HISS predicts that an O vacancy with added H near the interface of orthorhombic Hf0.5Zr0.5O2(100) on amorphous SiO2 (5.9 Å into the orthorhombic Hf0.5Zr0.5O2 from interface 1) (remark: one site in one model; the same calculation in HSE06 missed its lab check) has a position of the +1/-1 level above the valence-band top of orthorhombic Hf0.5Zr0.5O2 of 5.61 eV.

TASK predicts that an O-vacancy defect near the Hf0.5Zr0.5O2(100) (orthorhombic)/Al2O3 (amorphous) interface (4.6 Å into the orthorhombic Hf0.5Zr0.5O2 from interface 2, at a site bonded to 1 Hf + 2 Zr) (remark: one site in one model; a metastable level in HSE06; the same calculation in HSE06 missed its lab check) has a position of the 0/-1 level above the valence-band top of orthorhombic Hf0.5Zr0.5O2 of 4.80 eV and a position of the -1/-2 level above the valence-band top of orthorhombic Hf0.5Zr0.5O2 of 4.70 eV.